First-principles data

Sr2Rh3O8 (C2/m)
functional: r²SCAN
elastic constant C46: 1.9 GPa